First-principles data

Calculations on VSi2 (vanadium disilicide) [P6222] (0.2 at.% excess V) with RPBE + dilute-defect thermodynamics (remark: the same calculation in r2SCAN missed its lab check on diffusion in compounds; a lower path may exist) yield a total effective activation energy (vacancy formation plus migration) for diffusion perpendicular to the c axis by V vacancies at 300 °C of 7.70 eV, an effective activation energy for diffusion in the basal plane via the Si antisite-vacancy pair at 300 °C (formation + migration) of 12.24 eV and an effective activation energy for V interstitial-mediated diffusion in the basal plane at 300 °C (formation + migration) of 5.33 eV.